First-principles data

r²SCAN gives the recoil ejection of SiH2 from the surface of Si(110) surface capped with one H per outermost atom and then modified by adding HCl at an areal density of 0.8 nm⁻² (SiH2 group with 2 Si–Si bonds to the solid and its Si at 1.36 Å below the outermost atom, launched as a whole along the outward normal, 1.25 nm² surface cell, T = 0 K) a mean d_Si-Si to the surface prior to the kick of 2.37 Å, a mean Si-H bond length within the group before the kick of 1.49 Å and a total Bader charge of the group before recoil of 0.11 e.